First-principles data

crystal  symmetry  case  method  result
orthorhombic intermetallic Mn6CoRu5  No. 71  -  r2SCAN  magnetic moment 1.65 μB/atom
C7H8CuIN2O2  P-1  -  r²SCAN+rVV10  bulk over shear modulus 2.23; longitudinal sound speed 3.28 km/s; transverse sound speed 1.74 km/s; mean sound speed 1.94 km/s; Debye temperature 263 K; minimum lattice thermal conductivity 0.78 W/(m K)
rhombohedral UCmO4  No. 166  -  HSE06  sizes of the largest moments within atomic spheres (Cm) 6.49 μB; sizes of the largest moments within atomic spheres (U) 0.87 μB
cubic cesium silver antimony iodide  No. 225  Mössbauer hyperfine parameters of 121Sb  r²SCAN+rVV10  isomer shift against InSb (Sb) -7.81 mm/s; quadrupole coupling (Sb) 0.00 mm/s
triclinic (Br3)(AsF6)  No. 2  -  r²SCAN+SOC  valence spin splitting 0.00 meV; valence spin splitting coefficient α 0.00 eV Å; conduction spin splitting 0.00 meV; conduction spin splitting coefficient α 0.00 eV Å
trigonal ordered Hf0.5Zr0.5Sb0.5As0.5  No. 164  -  r2SCAN  reflectance (450 nm) 46 %; reflectance (550 nm) 46 %; reflectance (633 nm) 46 %; reflectance (650 nm) 46 %
orthorhombic intermetallic Ba6MgPd  No. 38  -  r2SCAN  log moment slope with log volume 0.14; hydrostatic bulk modulus 10.3 GPa
Ba2PrRuO6  C2/m  -  r2SCAN  quadrupole coupling size (Ru) 2.99 MHz; highest NQR line (Ru) 0.884 MHz
monoclinic sodium protactinium tantalum nitride Na2PaTaN4  No. 10  -  r2SCAN  formation energy -1.22 eV/atom
BiCr2TiO8  Cmmm  -  r²SCAN+U  bulk modulus 207 GPa
trigonal Ac2H2TeS  No. 164  -  r2SCAN  energy above hull 7 meV/atom; cohesive energy 4.48 eV/atom; density 7.45 g/cm³; formation energy with spin-orbit coupling -1.654 eV/atom
PdPt2Zn3  P4/mmm  -  r2SCAN  resistivity times mean free path along worst axis 13.9 ×10⁻¹⁶ Ω m²
monoclinic scandium cobalt phosphide ScCo3P2  No. 12  -  r2SCAN  nearest neighbours (Co–P) 2.11 Å; nearest neighbours (Sc–P) 2.71 Å
orthorhombic intermetallic CaCu3Al2  No. 65  -  r2SCAN  resistivity times mean free path along worst axis 13.9 ×10⁻¹⁶ Ω m²
hexagonal LaHAt2  No. 194  -  r²SCAN+rVV10  electron density of states mass 3.2 m_e; effective density of conduction states at 300 K 1.4e+20 per cm³; distance to the next conduction band 0.00 eV; hole mass 1.4 m_e; hole density of states mass 2.9 m_e; effective density of valence states at 300 K 1.2e+20 per cm³
monoclinic SnSi2Se6  No. 15  -  r²SCAN+rVV10  nearest neighbours (Si–Se) 2.27 Å; nearest neighbours (Sn–Se) 2.55 Å